DFT results

Q: What does MACE-MPA-0 (machine-learned potential) give for W2VTi (Cmmm)?
A: The frequency of the lowest Γ-point optical mode (negative values denote imaginary frequencies) is 80.98 cm⁻¹.

Task: estimate the rVV10 result for AgSCO3F3 (R-3).
Answer: calculated band gap 2.53 eV

Task: estimate the DFT (PBEsol) result for CmPd2 (Fd-3m) (remark: not the ground state).
Answer: net magnetic moment μ 2.33 μB/atom

Task: estimate the hybrid DFT (HSE06) result for InAl2AsBi2 (P3m1).
Answer: calculated band gap 0.00 eV